Calculated properties

| Formula | Case | Functional | Wiberg bond order (WBO) of the germanium–oxygen bond to the leaving group | IAO charge on the central Ge atom [e] | IAO-derived partial atomic charge on the O being displaced [e] | Ge-O Wiberg bond order (forming bond) |
|---|---|---|---|---|---|---|
| the first transition state in the aqueous cleavage of the Ge-O bond of Ge(OH)3-OGe(OH)3 (a cluster model of GeO2) by H3PO4 | no further explicit waters, etchant at 1 mol/L, associative path; at this point: Ge-O forms and H transfer | ωB97M-V/SMD//B3LYP-D4 | 0.55 | 1.75 | -0.82 | 0.41 |